Computed values

When the Sr₃CrN₃(0001) surface (P6₃/m) (13.1 Å thick film) is calculated with PW91 (remark: doubtful), the work function is 2.51 eV.
We ran LAK on ZrNi₂ (Fd3̄m) and found that its density of states within about 0.4 eV of the Fermi level is 0.869 states/eV per atom.
When a substitutional Si impurity at the Sb site (site 1 of 3) in In₄Ga₂P₃Sb₃ (Pmm2) (sublattice concentration 1/6) is calculated with LDA (remark: doubtful), the net spin moment of the cell is 0.000 μB and the largest spin moment on one atom is 0.000 μB.
We ran rSCAN on a neutral Zr vacancy in Zr3TiC4 (Pm-3m) (32-atom cell) and found that its density of states within about 0.4 eV of the Fermi level is 0.249 states/eV per atom.
When HgZn₄Se₄Te (Imm2) is calculated with AM05, the theoretical band gap is 0.50 eV.
We ran GGA-PBE on In₂GaTe₂S₂ (Pm) and found that its density of states within about 0.4 eV of the Fermi level is 0.273 states/eV per atom.
We ran GGA-PBE on the (010) surface of TaW (Cmmm) (13.9 Å film) and found that its work function is 4.76 eV.
When the ordered Ge₀.₈Si₀.₂(100) surface (C2/m) (H-terminated 5.8 Å slab) is calculated with HSE06@PBE, the ionization energy is 5.40 eV.
When the (010) surface of NiP (Pbca) (10.3 Å film) is calculated with RPBE, the work function is 4.97 eV.
When ScGa₃C₃ (P6̄m2) is calculated with r²SCAN, the lattice constant a is 3.440 Å, the lattice constant c is 9.523 Å, the density is 4.936 g/cm³, the mean distance to the nearest neighbour is 2.020 Å and the shortest distance between two atoms is 1.986 Å.
When a substitutional P impurity at the As site in Ag₃AsS₃ (R3c) (sublattice concentration 1/4) is calculated with GGA-PBEsol, the lattice constant a is 10.59 Å, the lattice constant c is 8.800 Å, the mean distance from the doped site to its 3 nearest neighbours is 2.157 Å and the change in volume per atom is -0.485 %.
We ran PET-OMAD-S+D3(BJ) (machine-learned potential) on a neutral Cu monovacancy (site 1 of 2) in MgCu₂GeTe₄ (I4̄) (32-atom supercell, elemental reference states) and found that its formation energy is 0.13 eV.